crystal	space group	system	functional	remark	result
GeAsSe	Pnna	interstitial Cu	r2SCAN+rVV10	-	Bader charge of the Cu atom (defect charge +1) 0.44 e; Bader charge of the Cu atom (defect charge -1) 0.42 e
zinc-blende AlAs	-	copper on the aluminum site	DFT-r2SCAN	-	Bader charge of the Cu atom (defect charge -2) 0.22 e
zinc-blende GaSb	No. 216	copper interstitial	r2SCAN+rVV10	-	Bader charge of the Cu atom (defect charge +1) 0.09 e
bare Cu2O(111)	-	top Cu atom (originally bonded to 1 O) carrying 1 CH3COO (the surface has 1 H on its O atoms), 1.24 nm² cell	r2SCAN+rVV10	a state may be metastable; another spin state is close in energy; its electronic state is in doubt	Bader charge of the Cu atom 0.59 e; total Bader charge of the ligands -0.65 e; outward displacement of the Cu atom 0.18 Å; length of the Cu atom's shortest bond to the surface 1.85 Å; number of the Cu atom's remaining bonds to the surface 1
Cu(111) (one adatom)	-	added Cu atom (originally bonded to 3 Cu) carrying 1 hfac, 1.37 nm² slab cell	r2SCAN+rVV10	-	Bader charge of the Cu atom 0.46 e; total Bader charge of the ligands -0.80 e; outward displacement of the Cu atom 0.01 Å; length of the Cu atom's shortest bond to the surface 2.37 Å; number of the Cu atom's remaining bonds to the surface 3
CuCl2(001) facet	-	top Cu atom (originally bonded to 4 Cl) carrying 1 TMEDA (TMEDA = tetramethylethylenediamine), 1.67 nm² slab cell	r2SCAN+rVV10	a lower magnetic state may exist; a state may be metastable	Bader charge of the Cu atom 1.00 e; total Bader charge of the ligands 0.40 e; outward displacement of the Cu atom 2.63 Å; length of the Cu atom's shortest bond to the surface 2.31 Å; number of the Cu atom's remaining bonds to the surface 3
baddeleyite (ZrO2)	-	copper interstitial	DFT-r2SCAN	-	Bader charge of the Cu atom (defect charge +3) 1.20 e; Bader charge of the Cu atom (defect charge +2) 1.05 e; Bader charge of the Cu atom (defect charge +1) 0.66 e; Bader charge of the Cu atom (defect charge -1) 0.05 e
Ge4Se3S	No. 2	copper on the germanium site, chemically ordered alloy, 2i lattice site, coordination shell of 1 S and 2 Se with mean radius 2.53 Å	r2SCAN+rVV10	-	Bader charge of the Cu atom (defect charge 0) 0.48 e; Bader charge of the Cu atom (defect charge -1) 0.41 e; Bader charge of the Cu atom (defect charge -3) 0.23 e
wurtzite ZnO	No. 186	copper on the zinc site	DFT-r2SCAN	-	Bader charge of the Cu atom (defect charge +1) 1.27 e; Bader charge of the Cu atom (defect charge 0) 1.15 e; Bader charge of the Cu atom (defect charge -1) 0.77 e
diamond-cubic Ge	-	copper at a substitutional site	DFT-r2SCAN	-	Bader charge of the Cu atom (defect charge -1) -0.12 e; Bader charge of the Cu atom (defect charge -2) -0.13 e; Bader charge of the Cu atom (defect charge -3) -0.16 e
In4AsP3	No. 215	copper interstitial, atomically ordered alloy	r2SCAN+rVV10	-	Bader charge of the Cu atom (defect charge +1) 0.32 e
As2Se3	C2/m	Cu on As's site, on the 4i site with 6 Se neighbours at a mean 2.68 Å	r2SCAN+rVV10	this charge state isn't settled	Bader charge of the Cu atom (defect charge 0) 0.57 e